Compound; Symmetry; Functional; Result
W3Fe3N; Fd-3m; r2SCAN; "magnitude of the Fe spin magnetic moment with spin-orbit coupling 2.64 μ_B; spin contribution to the total magnetic moment with SOC 7.99 μB per formula unit"
MgGa2GeN4; I-42m; r2SCAN; "number of electrons in occupied 4s states per Ga atom 0.8; occupied Ga 4s band center relative to the valence band maximum -7.38 eV; number of electrons in occupied 4p states per Ga atom 1.0; occupied Ga 4p band center relative to the valence band maximum -3.09 eV; number of electrons in occupied 4s states per Ge atom 0.9; occupied Ge 4s band center relative to the valence band maximum -9.93 eV"
MgRu2Sb; Fm-3m; r2SCAN; "number of electrons in occupied 4d states per Ru atom 7.9; normalized first moment of the occupied Ru 4d projected density of states about E_F -1.94 eV; number of electrons in occupied 5s states per Sb atom 1.4; normalized first moment of the occupied Sb 5s projected density of states about E_F -10.72 eV; number of electrons in occupied 5p states per Sb atom 3.3; normalized first moment of the occupied Sb 5p projected density of states about E_F -4.73 eV"
tribasic lead sulfate (Pb4O2(SO4)(OH)2); -; HSE06; calculated band gap E_g 3.7 eV
ScGaTe2; R-3m; r2SCAN+rVV10; electronic DOS at the Fermi energy 0.12 per eV per atom
Ba4BiPBr2; P2/m; r2SCAN+rVV10 shifted to the HSE06 gap; "calculated absorption edge offset above E_g 0.11 eV; photon energy at which the direct absorption coefficient reaches 10 μm⁻¹ 2.09 eV; direct contribution to the absorption coefficient at 589 nm 10 per μm; ideal solar cell efficiency η (thickness L = 0.5 μm, direct absorption) 29.3 %"
Mg5AgIn2; Imm2; r2SCAN; "Bader partial charge averaged over Mg sites 1.31 e; Bader partial charge averaged over Ag sites -2.32 e; Bader partial charge averaged over In sites -2.11 e"
BaMgMnF7; P2_1/c; HSE06; calculated band gap E_g 3.6 eV
BaSrSi4; C2221; r2SCAN; "reflection dip wavelength λ_dip 700 nm; reflectance R(λ_dip) 48 %"
YMgGa4; Immm; r2SCAN; "unscreened free-electron (Drude) plasma energy 4.96 eV; smallest eigenvalue of the unscreened plasma frequency tensor 3.84 eV; energy of the lowest plasmon mode 13.92 eV; negative of the ratio of the real to the imaginary part of the permittivity at 633 nm 0.11; solar energy absorption of an opaque layer 36 %; luminous transmittance of a 10 nm thick film 13 %"
KPbLaBr6; P-31c; r2SCAN+rVV10; "effective mass of holes in the a–b plane 9.1 mₑ; hole eff. mass (c direction) 9.1 mₑ"
Mg14ZnCoO16; P4/mmm; r2SCAN+U; E_form -2.8 eV/atom